FeTa4S8 [P63/mmc] by r2SCAN → site-averaged Fe spin moment (incl. induced contributions) 3.31 Bohr magnetons